With PBEsol ΔSCF on r2SCAN+rVV10 geometries, we obtain for an N atom (in C4H11GaN2; bonded to 2 C and Ga; accepting an H bond from O; one of 2 alike) of the adsorbed product of the step O-Ga(NMe2)2* + H → O-Ga(NMe2)(NMeCH2)* + H2 (earlier: Ga(NMe2)3 monomer binds at O-H and loses NMe2 as HNMe2) on silanol-terminated SiO2 (α-cristobalite, (101) face) with 4.9 single ≡Si–OH sites per nm² (coverage 0.61 × 10¹⁴ cm⁻²) (remark: not checked against measurements; the product may have lower forms) a core-level N 1s binding-energy shift (relative to N bonded to 2 C and Ga in gaseous Ga(NMe2)3) of 0.76 eV.
Calculations on an N atom (in C7H11HfN; bonded to 2 C and Hf, and to Hf of the surface) of the adsorbed product of the step O-H* + O-Hf(C5H5)(NMe2)2* → (O)2Hf(C5H5)(NMe2)* + HNMe2 (earlier: HfCp(NMe2)3 binds at O-H and loses NMe2 as HNMe2) on surface-hydroxylated m-HfO2(001) (7.6 OH_br/nm²) (coverage 0.95 × 10¹⁴ cm⁻²) with PBEsol ΔSCF on r2SCAN+rVV10 geometries (remark: not checked against measurements; the product may have lower forms) yield a core-level N 1s binding-energy shift (relative to N bonded to 2 C and Hf in gaseous HfCp(NMe2)3, a mean over 3 such atoms) of 0.03 eV.